Calculated properties

EAM (force field) predicts that Pd3CoFe4 [No. 123] has a volume per atom of 13 Å³ per atom. HSE06+D3 predicts that C2H4N2Se2 [No. 14] has a volume per atom of 14 Å³ per atom. rev-vdW-DF2 gives Bi2Sb2SeTe5 [No. 8] (remark: doubtful: it relaxed to a cell whose proportions differ from the given one's by over 8%) a formation energy from the elements of -0.2 eV/atom. HSE12s gives AgTa [No. 123] an incompressibility of 161 GPa. MACE-MPA-0 (machine-learned potential) gives ZnSc2GdN [No. 123] (at 2.5 GPa) a volume per atom of 18 Å³ per atom. r2SCAN predicts that FeBaTeO6 [No. 149] (remark: doubtful) has an electron effective mass of 3.35 m0. PBEsol predicts that Ni3MnFe [No. 63] (at 10 GPa) (remark: doubtful: it relaxed to a cell whose proportions differ from the given one's by over 8%) has a magnetic moment of 1.0 Bohr magnetons per atom. r2SCAN predicts that RhTi5 [No. 12] has a formation energy from the elements of -0.3 eV/atom. PBEsol predicts that CuNb3 [No. 65] (on the lattice of V3Cu) has a mean density of states in a window of roughly ±0.2 eV centred on EF of 0.480 states/eV per atom, an average vF of 6.149 10⁵ m/s, a Hill shear modulus of 135.6 GPa, a Young's modulus (Voigt–Reuss–Hill average) of 369.0 GPa, a Poisson's ratio (Voigt–Reuss–Hill average) of 0.361 and a longitudinal acoustic velocity (polycrystalline average) of 7.403 km s⁻¹. HSE06 gives Cs3NbO4 [Imm2] a volume per atom of 27 Å³ per atom. PBEsol gives Ti2CrN3 [I4/mmm] (-2.25% biaxial strain in the (001) plane) a volume per atom of 9 Å³ per atom. optPBE-vdW gives chalcopyrite AlAgTe2 a formation energy from the elements of -0.4 eV/atom.